DFT results

When the band of the rock of CH2 bonded to C and N (mixed with the C-C stretch of CH2 bonded to C and N; the 3rd highest in wavenumber of 4 such; one mode per cell) at the reacting site after the step O-H* + SiMe3(NC4H8) → O-SiMe2(NC4H8)* + CH4 on α-cristobalite SiO2(101) with a single-silanol density of 4.9 nm⁻² (1.6 nm² cell) is calculated with r2SCAN+rVV10 (remark: such values missed their lab check in r2SCAN+rVV10; the product may have lower forms), the ν̃_harm is 956 cm^-1.
We ran DFT-PBEsol on the band of the rock of BH2 bonded to two Si (one mode per cell) at the reacting site after the step BH3(g) → BH2* + H* (at neighbouring atoms of two dimers in one row (bare Si and bare Si)) on Si (001) (2×1 phase, H-capped elsewhere) (2.4 nm² cell) (remark: the product may have lower forms) and found that its ν̃_harm is 548 cm^-1.
When the band of the bend of OH bonded to Ga (one mode per cell) at the reacting site after the step O-SiH2(NHtBu)* + H2O → O-SiH2(OH)* + tBuNH2 (earlier: SiH2(NHtBu)2 binds at O-H and loses NHtBu as tBuNH2) on a-InGaZnO4 terminated by OH at an areal density of 6.9 nm⁻² (1.2 nm² cell) is calculated with r2SCAN+rVV10 (remark: such values missed their lab check in r2SCAN+rVV10; one small patch, and a learned potential made the glass; the product may have lower forms), the ν̃_harm is 851 cm^-1.